Computed values

With LAK, we obtain for MgAl2 (I41/amd) (r2SCAN structure) a specific Sharvin conductance, (001) plane of 0.888 ×10¹⁵ S/m², a specific Sharvin conductance, (100) plane of 0.986 ×10¹⁵ S/m², a specific Sharvin conductance, (110) plane of 1.02 ×10¹⁵ S/m², a specific Sharvin conductance, (101) plane of 0.983 ×10¹⁵ S/m² and a specific Sharvin conductance, (111) plane of 1.02 ×10¹⁵ S/m². With HSE06 hybrid DFT, we obtain for Ga2Mg (Pbam) (crystal structure from r2SCAN, cell edges c, a, b in order of increasing length) a specific Sharvin conductance, (001) plane of 0.535 ×10¹⁵ S/m², a specific Sharvin conductance, (100) plane of 0.407 ×10¹⁵ S/m², a specific Sharvin conductance, (010) plane of 0.273 ×10¹⁵ S/m², a specific Sharvin conductance, (110) plane of 0.395 ×10¹⁵ S/m², a specific Sharvin conductance, (101) plane of 0.516 ×10¹⁵ S/m² and a specific Sharvin conductance, (011) plane of 0.529 ×10¹⁵ S/m².